DFT results

C<sub>10</sub>H<sub>12</sub>O<sub>14</sub>Y<sub>2</sub> [P-1, no. 2]; r²SCAN+rVV10; C11 56.7 GPa; C12 27.3 GPa; C13 24.4 GPa; C22 40.3 GPa; C23 5.3 GPa; C33 62.8 GPa
La4N2Se3 [C2/m]; r²SCAN+rVV10; C46 9.3 GPa